Computed values

| formula | symmetry | method | result |
|---|---|---|---|
| Mg3BeS4 | R-3m | DFT-HSE06 | calculated direct band gap 3.694 eV |
| Y2TiAlC | P4/mmm | DFT-r2SCAN | volumetric mass density 4.356 g/cm^3; average nearest-neighbor distance ⟨dNN⟩ 2.472 angstrom; a 4.867 angstrom; unit-cell parameter c 4.260 angstrom; mean bond length at the Y site for 2-fold coordination 2.433 angstrom; mean bond length at the Ti site for 2-fold coordination 2.130 angstrom |
| ordered PbS0.25Se0.75 | Pmmm | DFT-PBEsol | mean atomic volume 27.7 Å^3/atom |
| MgAgI3 | R-3 | DFT-r2SCAN | mean atomic volume 35.0 Å^3/atom |